BaFeF6 (R-3m); r²SCAN+U; lightness (L*) 35; CIELAB a* (+ red, − green) 0.00; b* 9; CIELAB chroma 9
NaVTe2 (C2/m); r²SCAN+rVV10; lightness (L*) 62; CIELAB a* (+ red, − green) -1; b* -3; CIELAB chroma 3
Ta2Rh3Pd3 (Pmmm); DFT (r2SCAN); lightness (L*) 82; CIELAB a* (+ red, − green) 2; b* -1; CIELAB chroma 2
Mg6Rh2Pd (P-3m1); DFT (r2SCAN); lightness (L*) 77; CIELAB a* (+ red, − green) 6; b* 2; CIELAB chroma 6
SrCuAu (P-6m2); DFT (r2SCAN); lightness (L*) 75; CIELAB a* (+ red, − green) 4; b* 0.00; CIELAB chroma 4
LaPdIn6 (P4/mmm); DFT (r2SCAN); lightness (L*) 83; CIELAB a* (+ red, − green) 0.00; b* -2; CIELAB chroma 2
Y2RhSnSi (C2/m); DFT (r2SCAN); lightness (L*) 73; CIELAB a* (+ red, − green) -1; b* 1; CIELAB chroma 1
Y4Pd3Cu (Pmm2); DFT (r2SCAN); lightness (L*) 77; CIELAB a* (+ red, − green) -2; b* 9; CIELAB chroma 9
Hf2In3 (Fdd2); DFT (r2SCAN); lightness (L*) 78; CIELAB a* (+ red, − green) 2; b* 2; CIELAB chroma 3
LaAg2 (Imma); DFT (r2SCAN); lightness (L*) 81; CIELAB a* (+ red, − green) 0.00; b* 9; CIELAB chroma 9
cubic Laves phase LaAl2 (Fd-3m); DFT (r2SCAN); lightness (L*) 82; CIELAB a* (+ red, − green) -4; b* 1; CIELAB chroma 4
La2MgPt3P4 (P-4m2); DFT (r2SCAN); lightness (L*) 71; CIELAB a* (+ red, − green) 0.00; b* -1; CIELAB chroma 1
Sr2Pd3GaSi4 (P-4m2); DFT (r2SCAN); lightness (L*) 77; CIELAB a* (+ red, − green) 1; b* 2; CIELAB chroma 2
Pd4InSn (C2/m); DFT (r2SCAN); lightness (L*) 79; CIELAB a* (+ red, − green) 1; b* 12; CIELAB chroma 12
Ag3Sc2GeSe6 (C2/m); DFT (r2SCAN); lightness (L*) 65; CIELAB a* (+ red, − green) -1; b* -6; CIELAB chroma 6
RuPtAl2 (Fm-3m); DFT (r2SCAN); lightness (L*) 72; CIELAB a* (+ red, − green) 3; b* 4; CIELAB chroma 4